With LDA on r2SCAN+rVV10 geometries, we obtain for an MFM capacitor at V = 0 (film: Pca21 Hf0.5Zr0.5O2 (001), both electrodes: TiN (111) with Ti termination) (8 cation planes thick, ordered alloy, rock-salt TiN strained to fit the film, abrupt single-domain model, polarization counted from cubic fluorite, with Pt in place of the metal of the electrode's first plane at its top interface) (remark: not checked against measurements; an electrode reconstructed; such voltages were far off in lab checks, mostly with the wrong sign) a built-in potential Vbi (n-type Schottky barrier at the top electrode minus that at the bottom, at D = 0) of 1.78 V.
With PBEsol on r2SCAN+rVV10 geometries, we obtain for a shorted capacitor of wurtzite Al0.67Sc0.33N (0001) on Pt(111) and under W-ended WN(0001) (8 cation planes thick, ordered alloy with zigzag chains of the rarer cation, fcc Pt and NiAs-type WN strained to fit the film, abrupt single-domain model) (remark: not checked against measurements; such voltages were far off in lab checks, mostly with the wrong sign) a built-in potential Vbi (n-type Schottky barrier at the top electrode minus that at the bottom, at D = 0) of -0.80 V.
With PBEsol on r2SCAN+rVV10 geometries, we obtain for a shorted capacitor of polar (Pca21) ZrO2 (111) between Ru(0001) electrodes (6 cation planes thick, hcp Ru strained to fit the film, abrupt single-domain model, polarization counted from cubic fluorite, with 1 O removed for each outermost cation at its top interface) (remark: not checked against measurements; such voltages were far off in lab checks, mostly with the wrong sign) a built-in potential Vbi (n-type Schottky barrier at the top electrode minus that at the bottom, at D = 0) of -0.30 V.
Calculations on a shorted capacitor of polar (Pca21) Hf0.5Zr0.5O2 (001) between Mo(110) electrodes (8 cation planes thick, ordered alloy, bcc Mo strained to fit the film, abrupt single-domain model, polarization counted from cubic fluorite, with Mo in place of all the outermost cations and 1 O added for each outermost cation at its top interface) with RPBE on r2SCAN+rVV10 geometries (remark: not checked against measurements; sensitive to spin; such voltages were far off in lab checks, mostly with the wrong sign) yield a built-in potential Vbi (n-type Schottky barrier at the top electrode minus that at the bottom, at D = 0) of 0.98 V.
With PBEsol on r2SCAN+rVV10 geometries, we obtain for an MFM capacitor at V = 0 (film: Pca21 Hf0.5Zr0.5O2 (001), both electrodes: TaN (111) with Ta termination) (8 cation planes thick, ordered alloy, rock-salt TaN strained to fit the film, abrupt single-domain model, polarization counted from cubic fluorite, with 1/2 N added for each outermost cation at its top interface) (remark: not checked against measurements; an electrode reconstructed; such voltages were far off in lab checks, mostly with the wrong sign) a built-in potential Vbi (n-type Schottky barrier at the top electrode minus that at the bottom, at D = 0) of -0.41 V.
With r2SCAN+rVV10, we obtain for a ferroelectric Pca2_1 ZrO2(001) film sandwiched between W(110) electrodes under short-circuit conditions (8 cation planes thick, bcc W strained to fit the film, abrupt single-domain model, polarization counted from cubic fluorite, with 1/2 O removed and 1/2 F added for each outermost cation at its top interface) (remark: not checked against measurements; such voltages were far off in lab checks, mostly with the wrong sign) a built-in potential Vbi (n-type Schottky barrier at the top electrode minus that at the bottom, at D = 0) of -0.26 V.
Calculations on a shorted capacitor of polar (Pca21) Hf0.5Zr0.5O2 (001) between W(110) electrodes (8 cation planes thick, ordered alloy, bcc W strained to fit the film, abrupt single-domain model, polarization counted from cubic fluorite, with Ru in place of the metal of the electrode's first plane at its top interface) with PBEsol on r2SCAN+rVV10 geometries (remark: not checked against measurements; an electrode reconstructed; such voltages were far off in lab checks, mostly with the wrong sign) yield a built-in potential Vbi (n-type Schottky barrier at the top electrode minus that at the bottom, at D = 0) of 0.35 V.
Calculations on a shorted capacitor of polar (Pca21) Hf0.5Zr0.5O2 (001) on Ti-ended TiN(111) and under Ta(110) (8 cation planes thick, ordered alloy, rock-salt TiN and bcc Ta strained to fit the film, abrupt single-domain model, polarization counted from cubic fluorite) with RPBE on r2SCAN+rVV10 geometries (remark: not checked against measurements; such voltages were far off in lab checks, mostly with the wrong sign) yield a built-in potential Vbi (n-type Schottky barrier at the top electrode minus that at the bottom, at D = 0) of 0.62 V.
With LDA on r2SCAN+rVV10 geometries, we obtain for a shorted capacitor of polar (Pca21) Hf0.5Zr0.5O2 (001) on Ti-ended TiN(111) and under Au(111) (8 cation planes thick, ordered alloy, rock-salt TiN and fcc Au strained to fit the film, abrupt single-domain model, polarization counted from cubic fluorite) (remark: not checked against measurements; an electrode reconstructed; such voltages were far off in lab checks, mostly with the wrong sign) a built-in potential Vbi (n-type Schottky barrier at the top electrode minus that at the bottom, at D = 0) of 1.88 V.
Calculations on a ferroelectric Pca2_1 Hf0.5Zr0.5O2(111) film sandwiched between Ru(0001) electrodes under short-circuit conditions (6 cation planes thick, ordered alloy, hcp Ru strained to fit the film, abrupt single-domain model, polarization counted from cubic fluorite, with Hf in place of all the outermost cations at its top interface) with RPBE on r2SCAN+rVV10 geometries (remark: not checked against measurements; such voltages were far off in lab checks, mostly with the wrong sign) yield a built-in potential Vbi (n-type Schottky barrier at the top electrode minus that at the bottom, at D = 0) of -0.09 V.